[r2SCAN meta-GGA] Ba1 S1 Se2 V1 [No. 38]: site moments (V) = 1.30 μB, site moments (S) = -0.12 μB
[HSE06 hybrid DFT] C₃₀H₃₀N₈O₆ [No. 2]: calculated least direct gap = 3.56 eV, calculated band gap with spin-orbit coupling = 3.53 eV
[r2SCAN meta-GGA] Mo5 Ta3 [No. 10]: states at the Fermi level = 0.49 per eV per atom
[r2SCAN+rVV10] skippenite (Bi₂TeSe₂): band centre from the valence band top (filled shells, Te 5p) = -2.05 eV, electrons per atom (filled shells, Se 4p) = 4.4, band centre from the valence band top (filled shells, Se 4p) = -2.33 eV
[r2SCAN+rVV10] Cd1 Cs1 La1 Te3 [No. 63]: band centre from the valence band top (filled shells, Cd 4d) = -8.28 eV, electrons per atom (filled shells, Te 5s) = 1.8, band centre from the valence band top (filled shells, Te 5s) = -10.07 eV, electrons per atom (filled shells, Te 5p) = 4.8, band centre from the valence band top (filled shells, Te 5p) = -1.41 eV
[r2SCAN+U] LiMnFeF6 [P321]: mean Bader basin volume (Li) = 3.1 Å³, mean Bader basin volume (Mn) = 9.9 Å³, mean Bader basin volume (Fe) = 7.2 Å³, mean Bader basin volume (F) = 13.9 Å³
[r2SCAN meta-GGA] Al1 Ni4 Si1 [No. 26]: unscreened plasma energy of free electrons = 2.92 eV, least unscreened plasma energy over polarisations = 2.42 eV, lowest plasmon = 19.58 eV, plasmonic quality −ε1/ε2 at 633 nm = 0.36, sunlight absorbed by an opaque piece = 39 %, daylight through a 10 nm film = 30 %
[r2SCAN+rVV10] Tl6SeS2 [P31m]: shear modulus = 10.1 GPa, Young's modulus = 26.3 GPa, Poisson ratio = 0.31, density = 8.58 g/cm³, hydrostatic bulk modulus = 22.4 GPa, universal anisotropy index = 2.0
[r2SCAN meta-GGA] Cu2 Ge1 Pd8 [No. 12]: colour CIELAB (L*) = 83, colour CIELAB (a*) = 0.00, colour CIELAB (b*) = 5, colour CIELAB (C*) = 5
[r2SCAN meta-GGA] F3 Np1 [No. 194], 237Np Mössbauer spectrum: isomer shift against NpAl2 (Np) = 39 mm/s
[r2SCAN meta-GGA] Ni1 Pt2 Sn4 [No. 166]: energy of formation = -0.41 eV/atom
[r2SCAN meta-GGA] Ir2 Rh1 Ti3 [No. 65]: interband ε2 (0.5 eV) = 17, interband ε2 (0.75 eV) = 14, interband ε2 (1 eV) = 19, interband ε2 (1.25 eV) = 20, interband ε2 (1.5 eV) = 24, interband ε2 (2 eV) = 28